Computed values

| Compound | System | Method | Remark | Result |
|---|---|---|---|---|
| dissociation of adsorbed IrCl(CO)3 into adsorbed Ir(CO)3 and Cl on Cl-precovered Ir(111) (6.8 Cl atoms per nm²) | in-plane cell area 1.03 nm² | harmonic transition-state theory on optB88-vdW//rev-vdW-DF2 | the same calculation in rev-vdW-DF2 missed its lab check on clean surfaces' barriers; the barrier may be too high, as the path starts above the reactants' lowest state; the saddle has no imaginary mode on a rigid slab; may be too fast, as any rise to the separated fragments isn't counted | log10 k_fwd (s⁻¹) at 200 °C 6.1; log10 k_fwd (s⁻¹) at 300 °C 7.3; log10 k_fwd (s⁻¹) at 400 °C 8.1; log10 of the reactive sticking probability at 300 °C, assuming no blocking by the layer 0.0 |
| elementary step *MoO2Br2 → *MoO2Br + *Br on tetragonal-phase MoSi2(110) with mixed Mo/Si termination | - | harmonic transition-state theory on optB88-vdW//rev-vdW-DF2 | the same calculation in rev-vdW-DF2 missed its lab check on barriers; it probably has a faster way to split | log10 k_fwd (s⁻¹) at 200 °C 10.9; log10 k_fwd (s⁻¹) at 300 °C 11.3; log10 k_fwd (s⁻¹) at 400 °C 11.5; log₁₀(k_−1/s⁻¹), reverse step, per site with θ = 1 for each reacting adsorbate, T = 300 °C 10.6; reactive sticking coefficient at 300 °C (log10) 0.0 |
| dissociation of adsorbed HBr into adsorbed Br and H on the Si-terminated (112) surface of tetragonal WSi2 precovered with 6.4 Br per nm² | in-plane cell area 1.24 nm² | harmonic transition-state theory on RPBE//rev-vdW-DF2 | the surface itself rearranges; the layer has a lower arrangement that the search missed | log10 k_fwd (s⁻¹) at 200 °C 2.2; log10 k_fwd (s⁻¹) at 300 °C 4.0; log10 k_fwd (s⁻¹) at 400 °C 5.2 |
| reaction H2O* + I* → HI* + OH* on the Si/Ti-terminated Ti5Si3(0001) surface | - | harmonic transition-state theory on r2SCAN+rVV10//rev-vdW-DF2 | the same calculation in rev-vdW-DF2 missed its lab check on barriers; run without spin, with rev-vdW-DF2's change with spin added; the program warned about an electronic state; only an estimate, as no saddle converged | common logarithm of the rate constant of the forward reaction in s⁻¹ per site, at 200 °C and unit coverages -2.4; common logarithm of the rate constant of the forward reaction in s⁻¹ per site, at 300 °C and unit coverages 0.2; common logarithm of the rate constant of the forward reaction in s⁻¹ per site, at 400 °C and unit coverages 2.1; log₁₀(k_−1/s⁻¹), reverse step, per site with θ = 1 for each reacting adsorbate, T = 300 °C 6.3 |
| the reaction SiH3Cl* → SiH2Cl* + H* on Si-terminated CoSi2(111) precovered with 0.7 iPr-dad per nm² | 1.49 nm² cell, iPr-dad: 1,4-diisopropyl-1,4-diazabutadiene | harmonic transition-state theory on rev-vdW-DF2 | this method missed its lab check on clean surfaces' barriers; the saddle is mainly another motion than the bond's breaking; DFT didn't follow the whole path | log10 k_fwd (s⁻¹) at 200 °C 8.6; log10 k_fwd (s⁻¹) at 300 °C 9.2; log10 k_fwd (s⁻¹) at 400 °C 9.6; log₁₀(k_−1/s⁻¹), reverse step, per site with θ = 1 for each reacting adsorbate, T = 300 °C 0.6; log10 of the reactive sticking probability at 300 °C, assuming no blocking by the layer -2.7 |
| surface reaction HCHO* → HCO* + H* over ZrSi2(021), Si-terminated, axes c < a < b | - | harmonic transition-state theory on r2SCAN+rVV10//rev-vdW-DF2 | the same calculation in rev-vdW-DF2 missed its lab check on barriers | log10 k_fwd (s⁻¹) at 200 °C 0.9; log10 k_fwd (s⁻¹) at 300 °C 3.0; log10 k_fwd (s⁻¹) at 400 °C 4.5; log₁₀(k_−1/s⁻¹), reverse step, per site with θ = 1 for each reacting adsorbate, T = 300 °C 3.0; reactive sticking coefficient at 300 °C (log10) 0.0 |
| decomposition of adsorbed SiH2Cl2 to adsorbed SiH2Cl and adsorbed Cl on silicon-terminated Mo3Si(110) with 8.9 preadsorbed silicon atoms per square nanometer | in-plane cell area 1.35 nm² | harmonic transition-state theory on rev-vdW-DF2 | this method missed its lab check on clean surfaces' barriers | log10 k_fwd (s⁻¹) at 200 °C 5.3; log10 k_fwd (s⁻¹) at 300 °C 6.4; log10 k_fwd (s⁻¹) at 400 °C 7.2; log₁₀(k_−1/s⁻¹), reverse step, per site with θ = 1 for each reacting adsorbate, T = 300 °C -0.2; reactive sticking coefficient at 300 °C (log10) -5.6 |
| MoO2Br2(ads) → MoO2Br(ads) + Br(ads) on Mo(321) at a CH3 precoverage of 7.2 nm⁻² | in-plane cell area 1.11 nm² | harmonic transition-state theory on r2SCAN+rVV10//rev-vdW-DF2 | the same calculation in rev-vdW-DF2 missed its lab check on clean surfaces' barriers; the layer rearranges into a higher form than its reference, and a lower one may exist; the search may have missed a lower arrangement of the layer; may be too fast, as any rise to the separated fragments isn't counted; further bonds break past the saddle | log10 k_fwd (s⁻¹) at 200 °C 4.8; log10 k_fwd (s⁻¹) at 300 °C 6.2; log10 k_fwd (s⁻¹) at 400 °C 7.2; log10 of the reactive sticking probability at 300 °C, assuming no blocking by the layer 0.0 |
| acac* + H2O2* → Hacac* + OOH* on Cu(111) | Hacac: acetylacetone (enol), acac: acetylacetonate | harmonic transition-state theory on optB88-vdW//rev-vdW-DF2 | the same calculation in rev-vdW-DF2 missed its lab check on barriers; a lower minimum lies just before the saddle | common logarithm of the rate constant of the forward reaction in s⁻¹ per site, at 200 °C and unit coverages 13.0; common logarithm of the rate constant of the forward reaction in s⁻¹ per site, at 300 °C and unit coverages 12.8; common logarithm of the rate constant of the forward reaction in s⁻¹ per site, at 400 °C and unit coverages 12.5 |
| loss of one H atom from adsorbed CHCHCHCHCHCH to the Pt(111) surface, leaving CHCHCHCHCHC* and H* | - | harmonic transition-state theory on RPBE//rev-vdW-DF2 | - | log10 k_fwd (s⁻¹) at 200 °C 5.7; log10 k_fwd (s⁻¹) at 300 °C 7.0; log10 k_fwd (s⁻¹) at 400 °C 7.9; log₁₀(k_−1/s⁻¹), reverse step, per site with θ = 1 for each reacting adsorbate, T = 300 °C 5.3 |
| the reaction cyclo[C(CHC)CHCHCHCH]* → cyclo[C(CC)CHCHCHCH]* + H* on Al/Ru-terminated RuAl(110) | - | harmonic transition-state theory on r2SCAN+rVV10//rev-vdW-DF2 | the same calculation in rev-vdW-DF2 missed its lab check on barriers; the slab's lower magnetic state isn't used | log10 k_fwd (s⁻¹) at 200 °C 6.6; log10 k_fwd (s⁻¹) at 300 °C 7.7; log10 k_fwd (s⁻¹) at 400 °C 8.5; log₁₀(k_−1/s⁻¹), reverse step, per site with θ = 1 for each reacting adsorbate, T = 300 °C 6.2 |
| SiH3* dissociation to SiH2* and H* on C54-phase TiSi2(131) with mixed Si/Ti termination (indexed with a < b < c) | - | harmonic transition-state theory on rev-vdW-DF2 | this method missed its lab check on barriers | log10 k_fwd (s⁻¹) at 200 °C 9.9; log10 k_fwd (s⁻¹) at 300 °C 10.6; log10 k_fwd (s⁻¹) at 400 °C 11.0; log₁₀(k_−1/s⁻¹), reverse step, per site with θ = 1 for each reacting adsorbate, T = 300 °C 9.6 |
| decomposition of adsorbed Al(Me-amd)I2 into adsorbed Al(Me-amd)I and one iodine adatom on the Al/Ir-terminated (110) surface of IrAl | Me-amd: N,N'-dimethylacetamidinate | harmonic transition-state theory on RPBE//rev-vdW-DF2 | an adsorbate has partly split; the barrier may be too low, as DFT didn't follow the whole path | log10 k_fwd (s⁻¹) at 200 °C 11.5; log10 k_fwd (s⁻¹) at 300 °C 11.8; log10 k_fwd (s⁻¹) at 400 °C 11.9 |
| the reaction CHOH* → HCO* + H* on Al-terminated NiAl(100) | - | harmonic transition-state theory on r2SCAN+rVV10//rev-vdW-DF2 | the same calculation in rev-vdW-DF2 missed its lab check on barriers | log10 k_fwd (s⁻¹) at 200 °C 8.0; log10 k_fwd (s⁻¹) at 300 °C 8.9; log10 k_fwd (s⁻¹) at 400 °C 9.5; log₁₀(k_−1/s⁻¹), reverse step, per site with θ = 1 for each reacting adsorbate, T = 300 °C -5.6 |
| Langmuir-Hinshelwood step hfac* + N2H4* → Hhfac* + NH2NH* on Rh(100) | Hhfac: hexafluoroacetylacetone (enol), hfac: hexafluoroacetylacetonate | harmonic transition-state theory on RPBE//rev-vdW-DF2 | a lower minimum lies just before the saddle | common logarithm of the rate constant of the forward reaction in s⁻¹ per site, at 200 °C and unit coverages 9.7; common logarithm of the rate constant of the forward reaction in s⁻¹ per site, at 300 °C and unit coverages 10.1; common logarithm of the rate constant of the forward reaction in s⁻¹ per site, at 400 °C and unit coverages 10.4 |
| reaction Cu(cyclo[CCHCHCHCH])* → Cu* + cyclo[CCHCHCHCH]* on Al/Cu-terminated θ-CuAl2(101) | - | harmonic transition-state theory on RPBE//rev-vdW-DF2 | - | log10 k_fwd (s⁻¹) at 200 °C 6.1; log10 k_fwd (s⁻¹) at 300 °C 7.3; log10 k_fwd (s⁻¹) at 400 °C 8.1; log₁₀(k_−1/s⁻¹), reverse step, per site with θ = 1 for each reacting adsorbate, T = 300 °C 6.6 |
| Al(CH3)2Cl* dissociation to Al(CH3)Cl* and CH3* on the Al-terminated Al3Ta(110) surface at a precoverage of 7.2 Br nm⁻² | in-plane cell area 1.4 nm² | harmonic transition-state theory on RPBE//rev-vdW-DF2 | the surface itself rearranges; the layer rearranges into a lower form than its reference; the barrier may be far too high, as the path may not begin at the reactant's lowest pose; counts from the reactant's rearranged layer; the top may be too high, as its layer is in a higher form than the reactant's; may include a further rebuilding of the surface; may be too fast, as any rise to the separated fragments isn't counted; the reactant is unbound in this method, so this means little | log10 k_fwd (s⁻¹) at 200 °C -2.3; log10 k_fwd (s⁻¹) at 300 °C 0.3; log10 k_fwd (s⁻¹) at 400 °C 2.1 |
| the reaction Ru(PF3)5* → Ru(PF3)4* + PF3* on Ru(0001) precovered with 5.7 NH per nm² | 1.59 nm² cell | harmonic transition-state theory on r2SCAN+rVV10//rev-vdW-DF2 | the same calculation in rev-vdW-DF2 missed its lab check on clean surfaces' barriers; only an estimate, as no saddle converged; may be too fast, as any rise to the separated fragments isn't counted | log10 k_fwd (s⁻¹) at 200 °C 0.8; log10 k_fwd (s⁻¹) at 300 °C 3.1; log10 k_fwd (s⁻¹) at 400 °C 4.7; log10 of the reactive sticking probability at 300 °C, assuming no blocking by the layer -8.0 |
| reaction Al(C2H5)(Cp)* → Al(Cp)* + C2H5* on Al/Co-terminated CoAl(110) | - | harmonic transition-state theory on r2SCAN+rVV10//rev-vdW-DF2 | the same calculation in rev-vdW-DF2 missed its lab check on barriers; an adsorbate's ring lies on the surface, and has nearly left its metal; the slab's lower magnetic state isn't used | log10 k_fwd (s⁻¹) at 200 °C 0.6; log10 k_fwd (s⁻¹) at 300 °C 2.5; log10 k_fwd (s⁻¹) at 400 °C 3.9 |
| decomposition of surface-bound SiH2I2 to surface-bound SiH2I and I on Si-terminated IrSi(011) (b < a < c) bearing an Ir precoverage of 19.1 per nm² | in-plane cell area 1.57 nm² | harmonic transition-state theory on rev-vdW-DF2 | this method missed its lab check on clean surfaces' barriers; it may split as it lands; the surface itself rearranges; the saddle is mainly another motion than the bond's breaking | log10 k_fwd (s⁻¹) at 200 °C 9.5; log10 k_fwd (s⁻¹) at 300 °C 10.0; log10 k_fwd (s⁻¹) at 400 °C 10.4 |
| reaction Rh(CH2CHCH2)* → Rh* + CH2CHCH2* on Al/Rh-terminated RhAl(110) precovered with 3.0 I per nm² | in-plane cell area 1.01 nm² | harmonic transition-state theory on optB88-vdW//rev-vdW-DF2 | the same calculation in rev-vdW-DF2 missed its lab check on clean surfaces' barriers; DFT didn't follow the whole path | log10 k_fwd (s⁻¹) at 200 °C 0.9; log10 k_fwd (s⁻¹) at 300 °C 3.1; log10 k_fwd (s⁻¹) at 400 °C 4.7; log₁₀(k_−1/s⁻¹), reverse step, per site with θ = 1 for each reacting adsorbate, T = 300 °C 4.7 |
| RuCl4* → RuCl3* + Cl* on a RuSi(110) slab (CsCl type, Ru/Si-terminated) with a preadsorbed Si coverage of 14.4 nm⁻² | in-plane cell area 0.97 nm² | harmonic transition-state theory on rev-vdW-DF2 | this method missed its lab check on clean surfaces' barriers; no saddle was found on the path; further bonds break past the saddle | log10 k_fwd (s⁻¹) at 200 °C -18.0; log10 k_fwd (s⁻¹) at 300 °C -12.2; log10 k_fwd (s⁻¹) at 400 °C -8.2; reactive sticking coefficient at 300 °C (log10) 0.0 |
| on-surface decomposition of Al(N(CH3)2)2Br* to Al(N(CH3)2)2* and Br* on D0₂₃ ZrAl3(110) with Al termination | - | harmonic transition-state theory on rev-vdW-DF2 | this method missed its lab check on barriers | log10 k_fwd (s⁻¹) at 200 °C 10.9; log10 k_fwd (s⁻¹) at 300 °C 11.2; log10 k_fwd (s⁻¹) at 400 °C 11.5; log₁₀(k_−1/s⁻¹), reverse step, per site with θ = 1 for each reacting adsorbate, T = 300 °C 10.2; reactive sticking coefficient at 300 °C (log10) 0.0 |
| reaction NiCp(NO)* → Ni(cyclo[CCHCHCHCH])(NO)* + H* on Ni-terminated δ-Ni2Si(100) (axes b < a < c) precovered with 3.8 Cl per nm² | in-plane cell area 1.05 nm² | harmonic transition-state theory on rev-vdW-DF2 | this method missed its lab check on clean surfaces' barriers; the layer rearranges into a higher form than its reference, and a lower one may exist; an adsorbate's ring lies on the surface, and has nearly left its metal; no saddle was found on the path; may be too fast, as any rise to the separated fragments isn't counted | log10 k_fwd (s⁻¹) at 200 °C -1.3; log10 k_fwd (s⁻¹) at 300 °C 1.4; log10 k_fwd (s⁻¹) at 400 °C 3.3 |